DFT results

- orthorhombic NiGe, (100) face, 10.6 Å film: PBEsol density of states within about 0.2 eV of the Fermi level 0.441 states/eV per atom